Simulation summary

LAK with a full core hole on r2SCAN geometries gives an O atom (neighbours Ga at 1.86 Å (which has 4 O), In at 2.20 Å (6 O), In at 2.22 Å (5 O), In at 2.29 Å (5 O)) in amorphous InGaZnO4 of low density (5.53 g/cm³) (defect-free, quenched sample 1, 1 eV broadening, energy scale calibrated to ZnO's measured peak) (remark: not checked against measurements; a learned potential made the glass) a σ_peak (O K-edge absorption, 1st of 3 peaks) of 1.00 Mb, an O K-edge absorption cross section at the 2nd of 3 peaks of 0.66 Mb and an O K-edge XANES intensity at the top of peak 3 of 3 (as a cross section) of 0.77 Mb.